Simulation summary

compound, case, theory, remark, oxygen K-edge photoabsorption onset (defined by σ reaching 0.25 Mb) [eV], intensity-weighted mean energy of the O K-edge absorption (528–548 eV) [eV], O K-edge XAS peak position (1st of 2 peaks) [eV], energy position of oxygen K-edge XANES peak 2 of 2 [eV]
amorphous InGaZnO4, "O atom (neighbours Ga at 1.87 Å (which has 4 O), In at 2.09 Å (6 O), In at 2.13 Å (5 O), Zn at 2.31 Å (5 O)), defect-free, quenched sample 7, rearranged to a lower-energy structure, broadened by 1 eV, energy axis aligned to the experimental ZnO peak", r2SCAN with half a core hole, such values missed their lab check; a learned potential made the glass, 532.28, 538.85, 534.0, 538.4